Computed values

an O vacancy near the interface of amorphous SiO2 on monolayer MoS2, 3.2 Å into the amorphous SiO2 from interface 1, total charge 0, reaction: Si-Si + H2O → Si-OH + H-Si by RPBE (remark: one path at one site in one model; an end point may not be fully relaxed; may include a change elsewhere in the stack; not checked against measurements) => saddle-point energy relative to the neutral site and H2O at infinite separation 1.33 eV, final-state energy relative to the isolated neutral site and gas-phase H2O -1.00 eV